Computed values

We ran HSE on a pair made of a native N interstitial and a Ga-for-Al substitution in aluminum nitride (charge +2, spin 1/2, about C1 symmetry, nucleus: Al with 4 N at 1.83 to 2.00 Å, 2.48 Å from the atom with the most spin) (remark: the isotropic part lacks core polarization) and found that its smallest-magnitude principal component of A(²⁷Al) is 21.0 MHz, its intermediate-magnitude principal component of A(²⁷Al) is 21.5 MHz and its largest-magnitude principal component of A(²⁷Al) is 36.6 MHz.
We ran HSE on Ca on Al's site next to Ge on Al's site in α-Al2O3 (R-3c) (charge -1, spin 1/2, about C3 symmetry, nucleus: Al with 6 O at 1.82 to 1.99 Å, 2.83 Å from the atom with the most spin, mean of 3 alike) (remark: this charge is never the stable one; the isotropic part lacks core polarization) and found that its smallest-magnitude principal component of A(²⁷Al) is -3.24 MHz, its intermediate-magnitude principal component of A(²⁷Al) is -4.54 MHz and its largest-magnitude principal component of A(²⁷Al) is -4.82 MHz.